Calculated properties

Compound & Space group & Case & Method & Remark & Result \\
\hline
HfSeCl$_2$ & R3m, No. 160 & - & LDA & - & frequency of the lowest Γ-point optical mode (negative values denote imaginary frequencies) 117.4 1/cm \\
Co$_5$Hf & F$\bar{4}$3m, No. 216 & - & r2SCAN & - & V/N 12.5 Å³/atom \\
SrB$_2$PbSe$_6$ & R$\bar{3}$, No. 148 & - & BLYP & - & V/N 31.5 Å³/atom \\
MnVBaP$_2$ & I$\bar{4}$m2, No. 119 & biaxial ε$_∥$ = -2.25%, (001) plane & HSE06 & doubtful & calculated bandgap 0.00 eV \\
C$_4$H$_8$N$_2$O$_4$ & C2/m, No. 12 & external pressure of 2 GPa & HSE06+BSE & - & E$_b$ (lowest direct exciton) 2.605 eV; E$_X$ (lowest bright state) 3.715 eV \\
CS2 & P42/mnm & at 1.5 GPa & HSE06+D3(BJ) & doubtful & hole effective mass (harmonic mean over directions) 0.791 m_0 \\
TaPCl & Cm, No. 8 & biaxial ε$_∥$ = +1%, (001) plane & r2SCAN & - & DOS within ~0.2 eV of E$_F$ 0.254 states/eV per atom \\
1T-HfS$_2$ & - & [0001] axis strained uniaxially by +1% & rev-vdW-DF2 & - & V/N 22.2 Å³/atom \\
In$_2$CaAs$_2$ & P6$_3$/mmc, No. 194 & - & r2SCAN & - & calculated bandgap 0.30 eV \\
Ca5Pt4 & C2/m & +1.5% biaxial strain in the (001) plane & PBEsol & - & strain-induced change in total energy 2.518 meV atom⁻¹; ⟨σ$_∥$⟩ (tension positive) 1.197 GPa \\
Mn$_2$Li$_{14}$O$_9$ & P$\bar{3}$, No. 147 & biaxial ε$_∥$ = +3%, (0001) plane & HSE06 & - & V/N 9.6 Å³/atom \\
W$_2$ZrNbC$_4$ & P2/m, No. 10 & - & OFR2 & - & calculated bandgap 0.00 eV \\
LaBaS$_2$F & P4/nmm, No. 129 & - & MN15 & - & calculated bandgap 2.68 eV \\
Al$_3$FePt$_2$Hf$_3$ & P$\bar{6}$2m, No. 189 & - & PBEsol & without LO-TO splitting & maximum zone-center phonon frequency (no LO-TO splitting) 322 1/cm \\
InRu$_2$Y$_3$ & P4/mmm, No. 123 & [100] axis strained uniaxially by +2% & r2SCAN & - & DOS within ~0.2 eV of E$_F$ 0.505 states/eV per atom; strain-induced change in total energy 3.150 meV atom⁻¹; uniaxial stress (tension positive) 2.322 GPa \\
Cu$_2$Pd$_4$YSi & R$\bar{3}$m, No. 166 & biaxial ε$_∥$ = -0.75%, (0001) plane & WC & - & DOS within ~0.2 eV of E$_F$ 0.461 states/eV per atom \\
Al$_2$Ir$_3$Ta & P6$_3$/mmc, No. 194 & - & HSE06 & - & V/N 14.8 Å³/atom \\
HfNb2WO10 & P4 & at 10 GPa & MS-PBEl & doubtful & hole effective mass (harmonic mean over directions) 0.563 m_0 \\
OsIn3 & P42/mnm & - & HSE06 & - & density 9.825 g cm⁻³; mean nearest-neighbour distance 2.670 angstrom; lattice parameter along the a axis 7.020 angstrom; unit cell dimension c 7.335 angstrom; mean Os-site bond distance (CN = 9) 2.772 angstrom \\
AlAgSTe & I2$_1$2$_1$2$_1$, No. 24 & - & WC & - & calculated minimum vertical band gap 1.157 eV \\
ordered Cd$_{0.2}$Hg$_{0.4}$Zn$_{0.4}$S & R3m, No. 160 & external pressure of 8 GPa & M06 & - & calculated bandgap 2.26 eV \\
Ni$_5$Cd & Cmmm, No. 65 & - & rVV10 & - & DOS within ~0.2 eV of E$_F$ 1.451 states/eV per atom; degree of spin polarisation around E$_F$ -67.93 %; maximum local spin moment 0.509 Bohr magnetons; magnetocrystalline anisotropy energy (positive for an easy axis) -0.007 meV atom⁻¹; MCA energy density (+ easy axis, − easy plane) -0.093 MJ/m³; m$_L$ (most magnetic element) 0.044 Bohr magnetons \\
AlNi$_6$Co$_5$ & Immm, No. 71 & - & TM & - & magnetization M 0.96 Bohr magnetons per atom \\
PtYP & P$\bar{6}$m2, No. 187 & - & PBEsol & - & bulk modulus B$_0$ 139 GPa \\